{"formula": "alpha-aluminium oxide", "case": "Rh_{Al}, charge -3, spin 1/2, about C1 symmetry, nucleus: Al with 6 O at 1.77 to 2.04 Å, 3.02 Å from the atom with the most spin", "xc": "hybrid DFT (HSE06)", "remark": "this charge is never the stable one; the isotropic part lacks core polarization", "isotropic ²⁷Al hyperfine coupling a [MHz]": 6.27, "axial ²⁷Al hyperfine coupling b (A∥ = a + 2b) [MHz]": 0.80}
{"formula": "wurtzite aluminium nitride", "sg": "#186", "case": "Be_{Al}–H_{i} complex, charge -1, spin 1/2, about Cs symmetry, nucleus: Al with 4 N at 1.90 to 1.92 Å and 1 H at 2.05 Å, 2.05 Å from the atom with the most spin", "xc": "PBEsol on HSE06 geometries", "remark": "this charge is never the stable one; the isotropic part lacks core polarization", "isotropic ²⁷Al hyperfine coupling a [MHz]": -3.12, "axial ²⁷Al hyperfine coupling b (A∥ = a + 2b) [MHz]": 1.82}